First-principles data

According to r2SCAN+D3(BJ), monoclinic Nb2CSe2 in C2/m has an electronic density of states near the Fermi level (within about 0.4 eV) of 0.242 states/eV per atom. At the PBEsol level, Hf incorporated on the Ti sublattice in hexagonal Ti3Nb2Ge3 in P63/mcm (1 in every 12 substituted) shows an electronic density of states near the Fermi level (within about 0.4 eV) of 0.708 states/eV per atom. According to r2SCAN+rVV10, monoclinic Fe5O8 in C2/m has an electronic density of states near the Fermi level (within about 0.4 eV) of 0.263 states/eV per atom, a spin polarization around the Fermi energy of -77.13 % and a largest on-site spin moment of 4.043 Bohr magnetons. At the r2SCAN+SOC level, Al incorporated on the Si sublattice in orthorhombic YPt2Si in Pnma (1 in every 8 substituted) shows an electronic density of states near the Fermi level (within about 0.4 eV) of 0.345 states/eV per atom.